Simulation summary

## a-InGaZnO (In:Ga:Zn = 2:1:2), Ga atom (with a share of the trapped electrons; neighbours O at 1.86, 1.89 and 1.94 Å; nearest metal In at 2.69 Å; 1.48 Å from the defect) at an O vacancy with one H 3.2 Å away (charge -1; as H on metal; the missing O was bonded to 1 In, 1 Ga and 2 Zn; the metals nearest to the vacant site are Ga at 1.5 Å, In at 1.9 Å, Zn at 2.2 Å, In at 3.0 Å and In at 3.6 Å)
r²SCAN results
remark: a learned potential made the glass; metals trap two of the electrons, and in HSE06 such forms are almost never as stable as charge +1
defect-induced increase in the s-electron population of the atom's sphere: 0.08

## CuAu-I ordered InGaAs2 (space group P-4m2), Pd on Ga's site, net spin 0 μB at charge +1 and 1 μB at charge 0
r²SCAN results
remark: such barriers missed their lab check, and real ones can be far lower
Marcus barrier for electron capture in charge state +1: 0.31 eV
classical barrier for hole capture at charge state 0 (configuration-coordinate diagram): 0.00 eV
Marcus activation energy for hole capture by the defect in charge state 0: 0.00 eV